Calculated properties

crystal & symmetry & system & theory & remark & calculated occupied-unoccupied gap [eV] \\
\hline
α-PbO$_2$ & - & neutral lead monovacancy, 24-atom cell & PBEsol & - & 0.000 \\
Cd$_4$Hg$_2$STe$_5$ & P3m1 & - & PBE & - & 0.000 \\
Zn$_5$C$_2$Te & P31m & neutral zinc monovacancy (site 2 of 2), under -2% of biaxial strain in the (0001) plane (on the ordered crystal's own axes), 24-atom cell & LDA & - & 0.000 \\
WMoO$_6$ & P4cc & tantalum substitutional on tungsten, 1 in 4 & PBEsol & doubtful: the moment doesn't fit the electron count, so bands are partly filled on this k-mesh & 0.000 \\